Calculated properties

Within PET-OMAD-S (machine-learned potential), NaLiAl2Se4 (space group #123) (remark: without LO-TO splitting) is found to have a highest Γ-point phonon frequency of 341 cm-1.
double perovskite strontium zinc tungstate (space group #14) (-1.5% uniaxial strain parallel to [010]) was studied in PBEsol, where its strain energy per atom equals 1.495 meV/atom and its σ_uniaxial (tensile > 0) equals -2.438 GPa.
Within PBEsol+U, cubic perovskite PbMoO3 (space group #221) is found to have a near-Fermi-level density of states (DOS, window half-width ≈ 0.2 eV) of 0.407 states/eV per atom.
Cu2NiSn (space group #6) (-1% uniaxial strain parallel to [100]) was studied in MACE-MPA-0 (machine-learned potential), where its strain energy per atom equals 0.504 meV/atom and its σ_uniaxial (tensile > 0) equals -1.171 GPa.
Within r2SCAN, Cu3Au-type Pt3Ge is found to have a C44 of 59.10 GPa, an isotropic Poisson ratio (VRH) of 0.395, a longitudinal sound velocity vl (polycrystalline) of 4.087 km s⁻¹, a speed of sound (shear waves, polycrystal) of 1.706 km s⁻¹ and a Debye characteristic temperature from elastic data of 231.6 K.
SnGeSi2O8 (space group #1) (-0.5% (001) biaxial strain) was studied in PBE, where its a-axis lattice constant equals 5.121 Å, its b-axis length equals 5.132 Å, its unit-cell parameter c equals 7.425 Å, its crystal density equals 3.196 g/cm3, its mean distance to the closest neighbouring atom equals 1.691 Å and its shortest Sn–X distance (X in the first shell) equals 1.955 Å.
MoSi4C5 (space group #156) was studied in GFN1-xTB (tight binding), where its wavenumber of the lowest-lying optical phonon at the Brillouin zone centre (negative if imaginary) equals 92.21 cm-1.
Li2Ag (space group #191) (with the lattice vectors of Li2Pt) was studied in PBEsol, where its mean distance to the closest neighbouring atom equals 2.477 Å and its Ag-site bond length averaged over the 14 nearest neighbours equals 2.721 Å.